formula, symmetry, system, measured, theory, remark, result
MgCu5, Cmmm, -, -, PBEsol, -, minimum optical phonon frequency ω_min at the Γ point (imaginary modes negative) 143.2 1/cm
MoCu5, Cmmm, -, -, EAM (force field), doubtful: it relaxed to a cell whose proportions differ from the given one's by over 8%; without LO-TO splitting, maximum zone-center phonon frequency (no LO-TO splitting) 244 1/cm
NiPt5Cu4Ga2, C2/m, -, -, r²SCAN, -, density of states within about 0.4 eV of the Fermi energy 0.411 states/eV per atom
Ca2HFCl2, P-4m2, -, -, HSE12, -, average volume per atom 17 Å3/atom
In3Al2PAs4, R3m, -, -, PBEsol, -, "minimum optical phonon frequency ω_min at the Γ point (imaginary modes negative) 33.18 1/cm; κl,avg (300 K) 16.99 W m⁻¹ K⁻¹; in-plane (⊥ c) lattice thermal conductivity at 300 K 19.88 W m⁻¹ K⁻¹; mean phonon thermal conductivity κph at 300 K, excluding phonon-isotope scattering 17.01 W m⁻¹ K⁻¹"
TiCoBi, F-43m, -, -, PBEsol, -, average volume per atom 18 Å3/atom
InMoO4F, C2/m, -, -, PBEsol, doubtful, orientationally averaged effective hole mass (harmonic average) 4.017 m0
zinc blende beryllium selenide, F-43m, -, band gap 4.2 eV, PBEsol, -, theoretical electronic band gap 2.5 eV
Mg2PtO4, Pbam, -, -, MACE-MPA-0 (machine-learned potential), -, minimum optical phonon frequency ω_min at the Γ point (imaginary modes negative) 85.61 1/cm
LiRh2Al, Fm-3m, -, -, HSE06, -, density of states within about 0.2 eV of the Fermi energy 0.382 states/eV per atom; mean Fermi velocity ⟨vF⟩ 8.977 10⁵ m/s
Ru7Rh, P-6m2, -, -, r2SCAN+SOC, -, density of states within about 0.2 eV of the Fermi energy 0.797 states/eV per atom
BeIn2SnAs2P2, C2, at 2 GPa, -, HSE06, -, theoretical minimum direct band gap 1.388 eV